Simulation summary

Q: What does DFT (PBEsol) give for Ba2ZrTiO6 [P4/mmm] (at 8 GPa)?
A: The unit cell dimension a is 4.036 Å, the c lattice constant is 8.006 Å, the crystallographic density D_x is 6.490 g/cm3 and the mean nearest-neighbour distance is 2.140 Å.

Task: estimate the DFT (PBE) result for PZT 50/50 [P4mm, No. 99].
Answer: volume 14.3 Å^3/atom

Q: What does DFT-LDA give for Co₃Ag₃Sn₂ [P4mm, No. 99] (at 10 GPa)?
A: The magnetic moment per atom is 0.14 μB/atom.

Task: estimate the DFT (r2SCAN) result for PdCoTe₂Se₂ [P2/m, No. 10].
Answer: density of states within about 0.2 eV of the Fermi energy 0.331 states/eV per atom